Calculated properties

We ran HSE06@PBE on GeC₅Si₂ (#8) (+2% [100] uniaxial strain, lateral dimensions fixed) and found that its computed band gap is 2.0 eV.

We ran LDA on Au₂BaSe₄ (#88) and found that its computed band gap is 0.5 eV.

We ran RPBE on PIrO₃ (#99) (under 5 GPa) and found that its computed band gap is 0.0 eV.

Experimentally, unstrained TiN (rock-salt (B1), Fm-3m) has a band gap of 0 eV (a metal, no gap). We ran LDA on rock-salt titanium(III) nitride (#225) ((001) biaxial strain, ε∥ = -4.5%, ε⊥ = 0) and found that its computed band gap is 0.0 eV.

When defect chalcopyrite Al₂HgSe₄ ((110)-plane biaxial strain: +1.5%) is calculated with mBJ, the computed band gap is 2.3 eV.

When chalcopyrite SnBeP₂ is calculated with HSEsol, the computed band gap is 1.5 eV.

When Sn₃Sr₂BaO₉ (#123) is calculated with HSE06@PBE, the computed band gap is 2.9 eV.

We ran PBE0@PBE on GePbO2 (P4mm) (at 3 GPa) and found that its computed band gap is 1.9 eV.

We ran HSE06@PBE on Al3Ga3As4Sb2 (Cm) and found that its computed band gap is 1.1 eV.

When Zn₂PCl (#156) ((0001)-plane biaxial strain: -3.6%) is calculated with r2SCAN, the computed band gap is 0.0 eV.

When ordered Na₂S₀.₅Se₀.₅ (#123) ((001)-plane biaxial strain: -2%) is calculated with GW (G0W0@PBE), the computed band gap is 4.0 eV.

We ran PBEsol on PdPtMn₂ (#47) (ε_[100] = +3.6%, uniaxial) and found that its computed band gap is 0.0 eV.

We ran HSE03 on tetragonal PbTiO3 (P4mm) (-1.6% biaxial strain in the (001) plane) and found that its computed band gap is 2.7 eV.

We ran HSE06 on lanthanum silver oxysulfide (LaAgOS) (#156) and found that its computed band gap is 1.1 eV.

When PbCd₂Se₃ (#119) is calculated with PBE, the computed band gap is 0.9 eV.

When AgScNb2O7 (I-4m2) (at 2.5 GPa) is calculated with LDA (remark: doubtful: the gap is so narrow that the bands may be crossed or inverted), the computed band gap is 0.1 eV.